DFT results

With HSEsol, we obtain for orthorhombic Zr₃Bi₂As in #63 a density of states within about 0.4 eV of the Fermi energy of 0.391 states/eV per atom.